First-principles data

| formula | space group | system | method | remark | result | expt. |
|---|---|---|---|---|---|---|
| HgCdSr₄As₄ | Cm | +1% biaxial strain in the (001) plane | PBEsol | - | lowest optical-branch frequency at the BZ center (negative for an imaginary mode) 49.51 1/cm | - |
| ZnSrSb | P6₃/mmc | - | r2SCAN+rVV10 | - | heat of formation -0.68 eV atom⁻¹ | - |
| Au₄SrP₂ | R3̄m | - | r2SCAN | - | heat of formation -0.31 eV atom⁻¹ | - |
| CaRuPdIn | F-43m | - | r2SCAN | - | mean density of states in a window of roughly ±0.2 eV centred on EF 0.617 states/eV per atom; mean carrier speed at the Fermi energy 4.398 10⁵ m/s | - |
| KBaSrO6I | R3 | - | CAM-B3LYP | - | computed minimum direct band gap 7.015 eV | - |
| Mo₃V₃Si₂ | R32 | - | HSEsol | - | cell volume per atom 13.2 A^3/atom | - |
| IrLiS₂ | P3m1 | - | evGW0@r2SCAN | - | computed Eg 2.18 eV | - |
| Li₂SrSiO₄ (lithium strontium orthosilicate) | I4̄2m | - | PBEsol | - | cell volume per atom 11.0 A^3/atom | - |
| SiN2 | Pa-3 | -2% uniaxial strain along [111] | PBEsol | without LO-TO splitting | highest-frequency Γ mode without LO–TO splitting 1056 1/cm | - |
| In₃AgLa₂ | Cm | - | PBEsol | - | speed of sound (longitudinal, polycrystalline) 3.759 km/s; polycrystalline shear wave velocity 2.114 km/s; Debye temperature from elastic constants 235.6 K | - |
| Kr (krypton) | Pm3̄n | at 1.5 GPa | optPBE-vdW | - | computed Eg 6.94 eV | Kr (solid, Fm-3m) at ambient pressure: band gap = 11.7 eV |
| GaMgSrGe₂ | I4̄m2 | - | LDA (VWN) | - | mean density of states in a window of roughly ±0.2 eV centred on EF 0.326 states/eV per atom | - |